Simulation summary

triclinic CrMgLu₂O₆ (space group P1̄) was studied in r²SCAN+U, where its first-neighbor distance r(Cr–O) equals 1.88 Å, its first-neighbor distance r(Mg–O) equals 1.99 Å and its first-neighbor distance r(Lu–O) equals 2.18 Å.